Simulation summary

* Au$_{3}$AgIn(11$\bar{2}$0) surface [P3m1, #156], 6.9 Å slab: r2SCAN meta-GGA (remark: doubtful: it includes the strain energy of another functional's geometry) surface energy per unit area 0.8 J/m^2
* CaF2-type CoSi$_{2}$(111) surface, 18.6 Å slab: PET-OMat-S (machine-learned potential) surface energy per unit area 1.3 J/m^2
* ScGaO3 [C2/m], (100) surface, 12.5 Å film: DFT-LDA (remark: doubtful: it includes the strain energy of another functional's geometry) surface energy per unit area 0.8 J/m^2
* CSi$_{3}$(11$\bar{2}$0) surface [P3m1, #156], 6.7 Å slab: GGA-PBEsol surface energy per unit area 0.8 J/m^2
* MgHg2S2Se [P3m1], (11-20) surface, 8.4 Å film: PET-OMAD-S (machine-learned potential) surface energy per unit area 0.3 J/m^2
* Fe$_{2}$CoAu(110) surface [Pmmm, #47], 6.5 Å slab: EAM (force field) surface energy per unit area 1.4 J/m^2
* B20 CoSi [P213], (001) surface, 8.8 Å film: GGA-PBE (remark: doubtful: it includes the strain energy of another functional's geometry) surface energy per unit area 1.9 J/m^2
* θ-TaN [P-6m2], (11-20) surface, 7.3 Å film: GGA-PBEsol surface energy per unit area 3.4 J/m^2
* CuPt-ordered In$_{0.5}$Ga$_{0.5}$Sb(11$\bar{2}$0) surface, 4.5 Å slab: DFT-LDA (remark: doubtful: it includes the strain energy of another functional's geometry) surface energy per unit area 0.5 J/m^2
* B$_{2}$AlAsSb$_{2}$(11$\bar{2}$0) surface [P3m1, #156], 5.7 Å slab: SevenNet-l3i5 (machine-learned potential) surface energy per unit area 0.6 J/m^2
* AuIn$_{4}$(110) surface [Ccce, #68], 5.6 Å slab: GGA-PBEsol surface energy per unit area 0.6 J/m^2
* delafossite CuInO$_{2}$(10$\bar{1}$0) surface [R$\bar{3}$m, #166], 4.8 Å slab: GGA-PBEsol surface energy per unit area 1.5 J/m^2